When the reaction [C12H28NSi]* + HfCl4 → Cl* + [C12H28NSi]HfCl3* at a full inhibitor layer of (dimethylamino)dimethyl(octyl)silane (bound by SiMe2(nOct)(NMe2) → SiC12H28N* + ½ H2; 1.9 per nm²) on clean Ru(0001) surface (A = 1.57 nm², P = 10 Pa) is calculated with transition-state theory on r2SCAN+rVV10 (remark: not checked against measurements; an unconfirmed saddle; the product can fall back, so it assumes a further step that takes 1 s; with estimated vibrations), the log10 of the net rate per site in s⁻¹, ignoring competing reactions (150 °C) is -15.4, the log10 of the net rate per site in s⁻¹, ignoring competing reactions (250 °C) is -15.1 and the log10 of the net rate per site in s⁻¹, ignoring competing reactions (350 °C) is -14.9.
When the reaction O-[C4H12NSi]* + HfCp(OMe)3 → O-Hf(C5H5)(OMe)2* + [C4H12NSi]OMe (HfCp(OMe)3 = (cyclopentadienyl)trimethoxohafnium) at a full inhibitor layer of bis(dimethylamino)dimethylsilane (bound by SiMe2(NMe2)2 + H* → SiC4H12N* + C2H7N; 1.7 per nm²) on a-HfO2 with a surface OH coverage of 6.7 per nm² (A = 1.19 nm², P = 10 Pa) is calculated with transition-state theory on ωB97M-V//r2SCAN+rVV10 (remark: not checked against measurements; a higher saddle may lie on the way; no saddle was found; one patch of a glass that a learned potential made; the products lie above the transition state; with estimated vibrations), the log10 of the net rate per site in s⁻¹, ignoring competing reactions (150 °C) is -3.7, the log10 of the net rate per site in s⁻¹, ignoring competing reactions (250 °C) is -4.2 and the log10 of the net rate per site in s⁻¹, ignoring competing reactions (350 °C) is -4.4.
We ran transition-state theory on rev-vdW-DF2//r2SCAN+rVV10 on bis(cyclopentadienyl)cobalt adsorbed on clean TiN (100) facet (supercell area of 1.16 nm²) (remark: not checked against measurements) and found that its Arrhenius activation energy of molecular desorption (250 °C) is 0.71 eV, its log10 of the rate constant of molecular desorption in s⁻¹ (150 °C) is 8.5, its log10 of the rate constant of molecular desorption in s⁻¹ (250 °C) is 10.1, its log10 of the rate constant of molecular desorption in s⁻¹ (350 °C) is 11.2 and its log10 of the rate constant of molecular desorption in s⁻¹ (450 °C) is 11.9.
We ran transition-state theory on optB88-vdW//r2SCAN+rVV10 on the reaction Mo(CO)6 → Mo(CO)5* + CO* at a full inhibitor layer of 3-hexyne (bound by hexyne → C6H9* + ½ H2; 3.3 per nm²), less one molecule per cell, on clean Mo(110) surface (A = 1.54 nm², P = 10 Pa) (remark: not checked against measurements; from a constrained structure, not a true saddle; other bonds change too; the inhibitors move aside, over an unknown barrier; the top may be a constrained point on the way into the layer; with estimated vibrations) and found that its log10 of the net rate per site in s⁻¹, ignoring competing reactions (150 °C) is 1.2, its log10 of the net rate per site in s⁻¹, ignoring competing reactions (250 °C) is 0.3 and its log10 of the net rate per site in s⁻¹, ignoring competing reactions (350 °C) is -0.2.
When the reaction butanal → C4H7O* + H* (by C-H scission, on the surface's metal atoms) on bare cubic-phase TaN(100) with a distortion (A = 1.54 nm², P = 10 Pa) is calculated with transition-state theory on optB88-vdW//r2SCAN+rVV10 (remark: r2SCAN+rVV10 missed its lab check on sticking probabilities; a lower path may exist; a structure isn't fully relaxed; its electronic state is in doubt; the ideal slab's distortion is peculiar to this cell; with estimated vibrations), the log10 of the reverse rate constant in s⁻¹ (250 °C) is 7.6 and the log10 of the reaction probability per collision (250 °C) is 0.0.
When the reaction MoF6 → MoF5* + F* at a full inhibitor layer of butylphosphonic acid (bound by BuPO3H2 → PC4H10O3* + ½ H2; 5.4 per nm²) on bare W(110) (1.48 nm² cell) is calculated with optB88-vdW//r2SCAN+rVV10 (remark: not checked against measurements; from a constrained structure, not a true saddle; the inhibitors move aside, over an unknown barrier; the top may be a constrained point on the way into the layer), the transition-state energy (relative to the separated reactants) is 0.03 eV and the shift of the transition-state energy by the inhibitor (inhibited less uninhibited surface, each at its best site) is 2.74 eV.
We ran optB88-vdW//r2SCAN+rVV10 on the reaction Mo(MeCp)(CO)2(NO) → Mo(MeCp)(CO)(NO)* + CO (Mo(MeCp)(CO)2(NO) = dicarbonyl(methylcyclopentadienyl)(nitrosyl)molybdenum) at a full inhibitor layer of acetic acid (bound by AcOH + OH* → C2H3O2* + H2O; 3.4 per nm²), less one molecule per cell, on a-SiO2 with a surface OH coverage of 4.1 per nm² (supercell area of 1.45 nm²) (remark: not checked against measurements; an unconfirmed saddle; one patch of a glass that a learned potential made; the slab has a lower form) and found that its transition-state energy (relative to the separated reactants) is 0.80 eV, its activation barrier (from the adsorbed state) is 1.75 eV and its shift of the transition-state energy by the inhibitor (inhibited less uninhibited surface, each at its best site) is 0.13 eV.
We ran optB88-vdW//r2SCAN+rVV10 on the reaction Ru(tmm)(CO)3 → Ru(tmm)(CO)2* + CO* (Ru(tmm)(CO)3 = tricarbonyl(trimethylenemethane)ruthenium) on clean TiC (100) facet (supercell area of 1.21 nm²) (remark: r2SCAN+rVV10 missed its lab check on barriers) and found that its transition-state energy (relative to the separated reactants) is -0.73 eV.
When H2 adsorbed on amorphous Si3N4 with 4.3 NH2 and 4.3 NH per nm², carrying the product of N-H* + CoCp2 → N-Co(C5H5)* + CpH (supercell area of 1.16 nm²) is calculated with r2SCAN+rVV10 (remark: a bond of the adsorbed molecule is much longer than in the gas; includes a rearrangement of the surface; one patch of a glass that a learned potential made; the precursor's own reaction is doubtful; the reference surface relaxed to a lower form; the slab has a lower form), the shortest distance from the molecule's H to the surface's Co is 1.54 Å, the elongation of the molecule's most stretched H-H bond on adsorption is 20 % and the net Bader charge of the adsorbed molecule is -0.04 e.
When the initial uptake of MoF6 with no inhibitor on Si0.5Ge0.5(100)-(2×1), with one H on each dimer atom versus amorphous Si3N4 with 4.3 NH2 and 4.3 NH per nm² (precursor supplied at 10 Pa) is calculated with transition-state theory on rev-vdW-DF2//r2SCAN+rVV10 (no better than guessing on published processes) (remark: this method missed its lab check on sticking probabilities; first steps on ideal surfaces, not a film's selectivity; one patch of a glass that a learned potential made; the limits are for a further step that takes 1 s or no time; the slab has a lower form; this approach missed its lab check on selectivity; uptake on H-terminated SiGe may be too high), the lower limit of log10 of the uptake rate on H-terminated SiGe over that on Si3N4 (250 °C) is -7.7, the lower limit of log10 of the uptake rate on H-terminated SiGe over that on Si3N4 (400 °C) is -5.3, the upper limit of log10 of the uptake rate on H-terminated SiGe over that on Si3N4 (250 °C) is -5.8 and the upper limit of log10 of the uptake rate on H-terminated SiGe over that on Si3N4 (400 °C) is -4.1.
When the reaction SiH3(NSi2H6) → SiH3* + NSi2H6* at a full inhibitor layer of aniline (bound by aniline → C6H6N* + ½ H2; 5.4 per nm²), less one molecule per cell, on clean Cu(111) surface (supercell area of 1.48 nm²) is calculated with r2SCAN+rVV10 (remark: not checked against measurements; the inhibitors move aside, over an unknown barrier), the transition-state energy (relative to the separated reactants) is 0.56 eV, the activation barrier (from the adsorbed state) is 0.89 eV and the shift of the transition-state energy by the inhibitor (inhibited less uninhibited surface, each at its best site) is 1.07 eV.
We ran r2SCAN+rVV10 on tricarbonyl(trimethylenemethane)ruthenium adsorbed on hydroxyl-covered hexagonal La2O3(0001) (OH coverage 10.0 nm⁻²) (supercell area of 1.20 nm²) (remark: includes a rearrangement of the surface; the slab has a lower form; the surface has many forms, and lower ones may exist) and found that its change in the cell's dipole moment on adsorption (positive if its positive end points outward) is -0.15 e Å, its zero-point correction to the adsorption energy is 0.02 eV and its harmonic entropy of adsorption (250 °C, 1 bar) is -176 J/(mol K).